DFT results

Task: estimate the hybrid DFT (HSE06) result for MgSiO3 post-perovskite (Cmcm) (-3% biaxial strain in the (001) plane, other dimensions held).
Answer: avg. NN distance rNN 1.812 Å, shortest Si–neighbor distance in the first coordination shell 1.763 Å and longest Si–neighbour distance in the first coordination sphere 1.781 Å

Task: estimate the hybrid DFT (HSE06) result for trigonal CsCaSbCl6 (P312, no. 149) ((0001) in-plane biaxial strain of +1%, no out-of-plane cell relaxation).
Answer: avg. NN distance rNN 2.777 Å, shortest Sb–neighbor distance in the first coordination shell 2.666 Å and longest Sb–neighbour distance in the first coordination sphere 2.666 Å

Task: estimate the DFT (PBEsol) result for cubic Ga4As3Bi (P-43m, no. 215) ([001], [110] shear strain component = +4.5%).
Answer: avg. NN distance rNN 2.501 Å

Task: estimate the DFT (r2SCAN) result for an ultrathin sheet of Ge3TeSeS4 (in the Sn3TeSeS4 lattice).
Answer: avg. NN distance rNN 2.480 Å, distance between the outermost atomic planes 3.079 Å and average of the 6 shortest interatomic distances from the Ge site 2.582 Å

Task: estimate the DFT (PBEsol) result for hexagonal UPt4B (P6/mmm, no. 191) ((11-20) in-plane biaxial strain of +1.5%, no out-of-plane cell relaxation).
Answer: avg. NN distance rNN 2.453 Å, shortest Pt–neighbor distance in the first coordination shell 2.206 Å and longest Pt–neighbour distance in the first coordination sphere 3.144 Å

Task: estimate the DFT (r2SCAN) result for hexagonal Y3RhPd2Ga3 (P-62m, no. 189) (in the Sc3RhPd2Ga3 lattice).
Answer: avg. NN distance rNN 2.671 Å and average of the 13 shortest interatomic distances from the Y site 2.970 Å

Task: estimate the hybrid DFT (HSE06) result for trigonal AsInPbCl6 (P312, no. 149) (in the ScInPbCl6 lattice).
Answer: avg. NN distance rNN 2.633 Å and average of the 6 shortest interatomic distances from the As site 2.507 Å

Task: estimate the DFT (r2SCAN) result for orthorhombic WNb2Pt (Amm2, no. 38) (in the WMo2Pt lattice).
Answer: avg. NN distance rNN 2.667 Å and average of the 12 shortest interatomic distances from the Nb site 2.812 Å

Q: What does DFT (r2SCAN) give for TaTi3C2Al2 (Pmm2) (on the lattice of TaTi3C2Si2)?
A: The avg. NN distance rNN is 2.284 Å and the average of the 10 shortest interatomic distances from the Al site is 2.818 Å.

Task: estimate the DFT (PBEsol) result for hexagonal NbFeSb (P63mc, no. 186) (in the HfFeSb lattice).
Answer: avg. NN distance rNN 2.530 Å and average of the 14 shortest interatomic distances from the Nb site 3.055 Å

Q: What does DFT (r2SCAN) give for Hf2ZrTi3Ge2Si (Amm2) (on the lattice of ZrNb2Ti3Ge2Si)?
A: The avg. NN distance rNN is 2.623 Å and the average of the 11 shortest interatomic distances from the Hf site is 2.922 Å.

Task: estimate the DFT (PBEsol) result for tetragonal FeRuO4 (I41md, no. 109) (in the FeSbO4 lattice) (remark: doubtful).
Answer: avg. NN distance rNN 1.936 Å and average of the 6 shortest interatomic distances from the Ru site 1.979 Å

Task: estimate the DFT (r2SCAN) result for hexagonal V4AuAlB2 (P-6m2, no. 187) (in the V4AuAlC2 lattice).
Answer: avg. NN distance rNN 2.212 Å and average of the 6 shortest interatomic distances from the B site 2.045 Å

Task: estimate the DFT (r2SCAN) result for orthorhombic-I ZrO2 (Pbca, no. 61) ([010], [001] shear strain component = +1.5%).
Answer: avg. NN distance rNN 2.087 Å, shortest Zr–neighbor distance in the first coordination shell 2.047 Å and longest Zr–neighbour distance in the first coordination sphere 2.242 Å

Q: What does DFT (r2SCAN) give for Ta3Zr2Fe2 (C2/m) (+2.4% biaxial strain in the (001) plane, other dimensions held)?
A: The avg. NN distance rNN is 2.517 Å, the shortest Zr–neighbor distance in the first coordination shell is 2.699 Å and the longest Zr–neighbour distance in the first coordination sphere is 2.699 Å.

Q: What does DFT (r2SCAN) give for rhombohedral NaO3I (R3m, no. 160) (remark: doubtful)?
A: The avg. NN distance rNN is 1.928 Å, the lattice parameter a is 5.986 Å and the c-axis lattice parameter is 8.504 Å.

Q: What does DFT (PBEsol) give for TlRbLa2O4 (P-6m2) (on the lattice of CsRbLa2O4)?
A: The avg. NN distance rNN is 2.593 Å and the average of the 6 shortest interatomic distances from the Tl site is 3.013 Å.

Q: What does DFT (PBEsol) give for rhombohedral TiV2CrN4 (R3m, no. 160) (in the TiNb2CrN4 lattice) (remark: doubtful)?
A: The avg. NN distance rNN is 2.093 Å and the average of the 6 shortest interatomic distances from the V site is 2.133 Å.

Q: What does DFT (PBEsol) give for hexagonal CaPt3CuB (P6/mmm, no. 191) (in the CaNi3CuB lattice)?
A: The avg. NN distance rNN is 2.261 Å and the average of the 2 shortest interatomic distances from the Pt site is 2.066 Å.

Task: estimate the DFT (r2SCAN) result for rhombohedral Fe2Co3Ni2 (R3m, no. 160) (in the Ru2Co3Ni2 lattice).
Answer: avg. NN distance rNN 2.522 Å and average of the 12 shortest interatomic distances from the Fe site 2.568 Å

Task: estimate the DFT (r2SCAN) result for Cu3Te2 (Cmcm) (on the lattice of Pd3Te2).
Answer: avg. NN distance rNN 2.645 Å and avg. 1NN shell distance (Cu site) 2.905 Å

Q: What does DFT (PBEsol) give for monoclinic Mn2RhSe4 (C2/m, no. 12) (↑↑↓)?
A: The avg. NN distance rNN is 2.457 Å.

Task: estimate the DFT (r2SCAN) result for orthorhombic MoNb2C (Cmcm, no. 63) (in the MoCr2C lattice).
Answer: avg. NN distance rNN 2.171 Å and average of the 2 shortest interatomic distances from the Nb site 2.157 Å

Task: estimate the DFT (PBEsol) result for trigonal NbWCo6 (P-3m1, no. 164) (in the NbWIr6 lattice).
Answer: avg. NN distance rNN 2.655 Å and average of the 12 shortest interatomic distances from the Co site 2.732 Å

Q: What does DFT (r2SCAN) give for orthorhombic Sr2Cu3O5 (Immm, no. 71) ([010], [001] shear strain component = +2.25%)?
A: The avg. NN distance rNN is 2.076 Å, the shortest O–neighbor distance in the first coordination shell is 1.921 Å and the longest O–neighbour distance in the first coordination sphere is 2.133 Å.

Q: What does DFT (r2SCAN) give for tetragonal Ir3RuCu2 (P4mm, no. 99) (in the Ir3NiCu2 lattice)?
A: The avg. NN distance rNN is 2.552 Å and the average of the 12 shortest interatomic distances from the Ru site is 2.675 Å.

Task: estimate the DFT (r2SCAN) result for rhombohedral Sc3Hf2N4 (R-3m, no. 166) (+1% strain along [0001], no Poisson relaxation).
Answer: avg. NN distance rNN 2.245 Å, shortest Sc–neighbor distance in the first coordination shell 2.228 Å and longest Sc–neighbour distance in the first coordination sphere 2.267 Å

Task: estimate the DFT (r2SCAN) result for Cr2Ir (Fd-3m) (+1% biaxial strain in the (001) plane, other dimensions held).
Answer: avg. NN distance rNN 2.489 Å, shortest Ir–neighbor distance in the first coordination shell 2.754 Å and longest Ir–neighbour distance in the first coordination sphere 2.891 Å

Task: estimate the DFT (r2SCAN) result for monoclinic Cs3RbSn4Bi4 (Cm, no. 8) (-4.5% strain along [001], no Poisson relaxation).
Answer: avg. NN distance rNN 3.239 Å, shortest Rb–neighbor distance in the first coordination shell 3.761 Å and longest Rb–neighbour distance in the first coordination sphere 3.804 Å

Q: What does DFT (r2SCAN) give for orthorhombic SnSi5C2 (Pmm2, no. 25) ([010], [100] shear strain component = +5.4%)?
A: The avg. NN distance rNN is 2.034 Å, the shortest C–neighbor distance in the first coordination shell is 1.612 Å and the longest C–neighbour distance in the first coordination sphere is 1.612 Å.

Q: What does DFT (PBEsol) give for hexagonal SmCo3B2 (P6/mmm, no. 191) (-3.6% strain along [0001], no Poisson relaxation)?
A: The avg. NN distance rNN is 2.145 Å, the shortest Sm–neighbor distance in the first coordination shell is 2.787 Å and the longest Sm–neighbour distance in the first coordination sphere is 2.915 Å.

Task: estimate the DFT (r2SCAN) result for tetragonal YGe2 (I41/amd, no. 141) ((001) in-plane biaxial strain of +2%, no out-of-plane cell relaxation).
Answer: avg. NN distance rNN 2.743 Å, shortest Ge–neighbor distance in the first coordination shell 2.545 Å and longest Ge–neighbour distance in the first coordination sphere 2.578 Å